- Zr in place of Ti at the 180° domain wall on (100) in tetragonal PbTiO3, with a and b clamped to SrTiO3, charge 0, defect at (0.5, 0.5, 0.5) of the non-polar parent's cell, one defect per 65 Å² of wall: r²SCAN on r²SCAN+rVV10 geometries (remark: not checked against measurements) binding energy to the wall (positive if they attract) 0.078 eV, size of its energy difference between the two domains 0.001 eV
- the gas-phase dissociative ionization e⁻ + MgFCl → MgF + Cl⁺ + 2 e⁻: B2GP-PLYP-D3(BJ)//ωB97X-D3(BJ) (remark: not checked against measurements) thermochemical threshold energy at 0 K 17.54 eV
- amorphous InGaZnO4 (cooled at 3 K/ps), Ga atom (with a share of the trapped electrons; neighbours O at 1.86, 1.98 and 2.09 Å; nearest metal Zn at 2.53 Å; 1.61 Å from the defect) at an O vacancy (charge 0; the missing O was bonded to 2 Ga and 1 Zn; nearest metals Zn at 1.4 Å, Ga at 1.6 Å, Ga at 2.6 Å, Ga at 3.2 Å and Zn at 3.5 Å): r²SCAN (remark: a learned potential made the glass) gain of s electrons in the atom's sphere (relative to the same atom without the defect) 0.14
- complex of a regular Si–Si bond and added S close to the Si(001)–SiO2 interface (structural model 2), 1.9 Å from interface 1 on the Si side: HSE06 (remark: one site in one model; not checked against measurements) binding energy (positive if bound) relative to a free S atom (charge +2 before and after) 4.01 eV, binding energy (positive if bound) relative to a free S atom (charge +1 before and after) 3.95 eV
- reaction TiCpCl3* + SiH3* → TiCpCl2* + SiH3Cl* on Si-terminated C54-TiSi2(111): rev-vdW-DF2 (remark: this method puts whole depositions too far uphill; a pose with a barely broken bond is lower) reaction energy (each species adsorbed separately) 0.08 eV
- methylated amorphous SiO2 (a model of SiOCH), with 2.8 Si-CH3 and 1.4 OH per nm², RuO4 adsorbed on a full inhibitor layer of pivalic acid (bound by tBuCOOH + OH* → C5H9O2* + H2O; 0.7 per nm²), 1.45 nm² cell: optB88-vdW//r²SCAN+rVV10 (remark: not checked against measurements; one patch of a glass that a learned potential made; the slab may have a lower form) molecular adsorption energy (negative if bound) -0.71 eV
- [Sr(C2H4O7P2)(H2O)5]2− in water, distorted square antiprismatic, singlet, ligand bound by 1 alcohol OH and 2 phosphoryl O, protonated at coordinated alcohol O; ligand, in any protonation state: 1-hydroxyethane-1,1-diphosphonate: ωB97M-V/SMD//B3LYP-D4 with no outer waters intrinsic atomic orbital charge on Sr 1.77 e, intrinsic atomic orbital charge on the 1-hydroxyethane-1,1-diphosphonate ligand -3.72 e, mean intrinsic atomic orbital charge per water ligand -0.01 e, intrinsic atomic orbital charge on the most positive H 0.424 e
- wurtzite GaN alloyed with Dy at 8.33% of the cation sites, stress-free, one Ga44Dy4N48 SQS, homogeneous ferroelectric reversal along the path through the layered-hexagonal nonpolar reference: r²SCAN+rVV10 (remark: 4f levels left out) volume per cation site (at the transition state) 23.09 Å³, c/a ratio (at the transition state) 1.401, calculated band gap (at the transition state) 1.75 eV
- amorphous In-Ga oxide (In:Ga = 1:5), Ga atom (bonded to 5 O at 1.87 to 1.97 Å), defect-free, quenched sample 1: HSE06 on r²SCAN geometries (remark: such values missed their lab check; a learned potential made the glass) quadrupole coupling C_Q of ⁷¹Ga 10.9 MHz
- antipolar o-Hf0.5Zr0.5O2 (Pbca) containing 6.25% La and 6.25% Al on a cation basis plus compensating V_O on 3.12% of the O sublattice, no applied stress, one SQS realization with cell contents Hf14Zr14La2Al2O62: r²SCAN+rVV10 mean Bader charge of La 2.14 e, mean Bader charge of Hf 2.72 e, mean Bader charge of Zr 2.68 e, mean Bader charge of Al 2.59 e, mean Bader charge of O -1.37 e
- clean NiAl(110) surface, surface Al atom (bonded to 6 Ni and 4 Al, and to O of the adsorbate; level with the adsorbate-free surface's top heavy atom; one of 2 alike) beside reacted N2O (split into N2 (on Ni) and O (on Al and Ni)), adsorbed at an areal density of 1.08/nm²: RPBE ΔSCF on r²SCAN+rVV10 geometries (remark: its lab check passed, but had no case like this; other products may be lower) core-level Al 2p3/2 binding-energy shift (relative to the substrate's own line) 0.34 eV
- the gas-phase ion-pair formation e⁻ + α-terpinene → C10H15⁺ (SMILES C[C](C)C1=CC=C(C)CC1) + H⁻ + e⁻, parent molecule: 1-isopropyl-4-methyl-1,3-cyclohexadiene: PBE0-D3(BJ)//ωB97X-D3(BJ) (remark: not checked against measurements) thermochemical threshold energy at 0 K 8.55 eV
- single Mn_Ir defect on a site 2.2 Å under the stepped (211) surface of Ir: BEEF-vdW on rescaled rev-vdW-DF2 geometries (remark: the same calculation in rev-vdW-DF2 missed its lab check on pure metals; its moment differs between functionals, so its structure may too) substitution energy (Mn taken from a free Mn atom, Ir returned to solid Ir) -4.23 eV, segregation energy (from the like site 4.6 Å deep, negative if this site is favored) -0.32 eV
- one Cr atom on free-standing monolayer 1H-WS2 with two S vacancies, one in each face and as close as they can be, where it lands: r²SCAN+rVV10 Bader charge of Cr 0.75 e, Hirshfeld moment of Cr 4.14 μB, net spin moment 4 μB, shortest Cr-W distance 2.73 Å
- adsorbed Si2H6 on a bare α-Al2O3 (0001) surface, adsorbed as the whole molecule, 0.73 per square nanometre: r²SCAN+rVV10 (remark: not checked against measurements; at best metastable, as a reacted form is lower in r2SCAN+rVV10) adsorption energy (negative if bound) -0.81 eV
- coincidence interface of tetragonal MoSi2(110) with N-terminated WC-type TaN(0001), domain-matched at 4:9 surface unit cells, 0.1° twist, TaN carrying strains of 2.8% and 2.5%: r²SCAN+rVV10 (remark: the same calculation in r2SCAN missed its lab check; an idealized interface; its electronic or magnetic state is unsure; the parted face is only metastable) work of adhesion 3.18 J/m²
- CHCCHCHCC on the (110) surface of molybdenum: rev-vdW-DF2 (remark: this method missed its lab check) formation energy (against CH4(g) and H2(g)) 4.18 eV
- O vacancy occupied by two H in amorphous In-Ga-Zn oxide with In:Ga:Zn = 1:3:6: DD-PBE0 (remark: a learned potential made the glass; not checked against measurements) standard deviation over sites of the lowest single-hop barrier (charge 0, from two H on metals to one H on metal and a hydroxyl) 0.43 eV, standard deviation over sites of the lowest single-hop barrier (charge 0, H moves among the metals) 0.31 eV
- calcium fluoride in Fm-3m, #225, fluorite structure, (001)[100] shear, other stress components relaxed: r²SCAN (remark: past the first instability in r2SCAN) distance between the Ca-F neighbours that the load stretches most (at 24.5% shear strain) 2.539 Å, distance between the Ca-F neighbours that the load stretches most (at 28% shear strain) 2.574 Å, distance between the Ca-F neighbours that the load stretches most (at 31.5% shear strain) 2.612 Å, distance between the Ca-F neighbours that the load stretches most (at 35% shear strain) 2.651 Å, distance between the Ca-F neighbours that the load stretches most (at 38.5% shear strain) 2.693 Å, distance between the Ca-F neighbours that the load stretches most (at 42% shear strain) 2.737 Å
- cleavage of the TeBr–O bond in gas-phase TeOBr: B2GP-PLYP-D3(BJ)//ωB97X-D3(BJ) (remark: not checked against measurements) bond dissociation energy at 0 K 3.47 eV
- Ag_i in amorphous MoN, largest-void insertion with ionic relaxation, mean of the per-site values: RPBE on r²SCAN geometries (remark: not checked against measurements; a learned potential made the glass) solution energy (against bulk Ag) 2.32 eV
- 4H-silicon carbide in P6_3mc, #186, defect pair of a Ti substitutional on Si and a C vacancy, hk configuration, C(h) and Si(k) sites, total magnetic moment 0 μ_B for q = +2 and 1 μ_B for q = +1: DD-r²SCAN (remark: such values missed their lab check) vertical emission energy if radiative (electron capture at charge +2) 2.09 eV, vertical photoionization energy (electron release from charge +1) 2.98 eV, vertical emission energy if radiative (hole capture at charge +1) 0.52 eV, vertical photoionization energy (hole release from charge +2) 1.41 eV
- ligand substitution [Co(H2O)6]²⁺ + C3H3N2⁻ ⇄ [Co(C3H4N2)(OH)(H2O)4]⁺ + H2O in aqueous medium, ligand, in any protonation state: imidazole: ωB97M-V/SMD//B3LYP-D4 with no outer waters (remark: this method missed its lab check; the method's mean absolute error on like measurements is 8.1 log units) log10 of the binding constant at 25 °C 11.0, standard Gibbs energy of reaction at 25 °C -62.7 kJ/mol
- amorphous AlF3, reaction Al* + F* + SiI4(g) → AlI* + SiFI3(g) at a top Al atom (originally bonded to 5 F), 1.39 nm² cell: rev-vdW-DF2//r²SCAN+rVV10 (remark: not checked against measurements; one site of one small amorphous model) reaction energy of the ligand's uptake 0.00 eV
- Cu in Fm-3m, interstitial Cu, Cu-Cu dumbbell on Cu's site, oriented about ⟨100⟩: r²SCAN + dilute-defect thermodynamics with r²SCAN vibrations (remark: not checked against measurements) log10 of the equilibrium concentration per lattice site at 400 °C -20.2
- one Cu atom on free-standing pristine monolayer GaS: RPBE on r²SCAN+rVV10 geometries (remark: the same calculation in r2SCAN+rVV10 missed its lab check) binding energy (at its deepest site, against the free atom, positive if bound) 0.44 eV
- GeO2/Ge(110) interface, model's 20 Ge atoms bonded to three Ge and one O in the Ge in a stack: PBEsol on HSE06 geometries (remark: atoms' shifts narrowly missed their lab check; one small model of the interface) mean initial-state Ge 2p binding-energy shift (relative to the mean line inside the Ge) 0.04 eV, lowest initial-state Ge 2p binding-energy shift (relative to the mean line inside the Ge) -0.13 eV, highest initial-state Ge 2p binding-energy shift (relative to the mean line inside the Ge) 0.22 eV
- 180° DW on (21-30) in wurtzite-type Ga0.565Sc0.435N, IDB*, kink density 1 per 2.5 cells, wall displacement via kink migration, single random-alloy realization, 216 sites: r²SCAN+rVV10 lattice constant a (of a single domain) 3.343 Å, lattice constant c (of a single domain) 5.166 Å
- Al-terminated RhAl(111) surface, CsCl structure type, atomically flat and clean, p(1×1) cell: r²SCAN (remark: not checked against measurements) fraction of electrons reflected into another band 0.03
- the gas-phase dissociation Rh(C2H4)2⁺ → Rh(C2H4) + C2H4⁺: ωB97M-V//ωB97X-D3(BJ) (remark: not checked against measurements; a ground state's spin is unsure) dissociation energy at 0 K 4.65 eV
- oxygen vacancy with incorporated hydrogen near the interface between amorphous SiO2 and the amorphous InGaZnO4 beneath it, 5.6 angstroms inside the SiO2 (amorphous) from interface 1: HSE06 (remark: one site in one model; the passivant doesn't stay bonded at the defect; an unsure charge correction; its depth differs with its charge; not checked against measurements) passivation reaction energy (negative if exothermic) exchanging atoms with H2 molecules (Fermi level at mid-gap of amorphous InGaZnO4) -1.82 eV
- amorphous SiC:H dielectric whose H atomic fraction is 42% (represented by Si40C44H60), reaction Si-H + H2O → Si-OH + H2 of one molecule with one Si-H bond, at one 1.49 Å bond picked for a low product, with the attacked Si bonded to 1 H and 3 C, and the leaving H to 1 Si, in the product: r²SCAN+rVV10 (remark: the glass is a bond-switching model) distance from the attacked Si to the molecule's O 1.65 Å